First-principles data

Ti$_{2}$NbIn [P4/mmm] by HSE06 => density of states within about 0.4 eV of the Fermi energy 0.752 states/eV per atom
ScCu5Sn2 [P4/mmm], neutral Cu vacancy (13-fold site), 32-atom cell by HSE06 => density of states within about 0.4 eV of the Fermi energy 0.245 states/eV per atom
Mg$_{4}$Au$_{5}$Cu [P4/mmm], Mn on the Mg site (14-fold site), 25% Mn doping by LDA+SOC => density of states within about 0.4 eV of the Fermi energy 0.368 states/eV per atom, net magnetic moment of the simulation cell (spin only) 4.043 μB, maximum local spin moment 3.741 μB, highest atom-resolved orbital moment m$_{L}$ in absolute value 0.021 μB
Sc$_{8}$As$_{3}$Te$_{3}$Se [R-3m] by r²SCAN => density of states within about 0.4 eV of the Fermi energy 0.528 states/eV per atom